Simulation summary

1. VO(C₂H₅O₇P₂)(OH)(H₂O)₂²⁻ (aq), distorted octahedral, doublet, ligand bound by 2 phosphoryl O, protonated at alcohol O and phosphoryl O; ligand, in any protonation state: 1-hydroxyethane-1,1-diphosphonate: ωB97M-V/SMD//B3LYP-D4 with no outer waters V IAO atomic charge 1.40 e, intrinsic atomic orbital charge on the 1-hydroxyethane-1,1-diphosphonate ligand -2.34 e, net charge on the oxo O atom from IAO population analysis -0.63 e, IAO charge on the hydroxide ligand -0.58 e, mean IAO partial charge on the H₂O ligands 0.08 e, IAO partial charge of the most positively charged hydrogen atom 0.435 e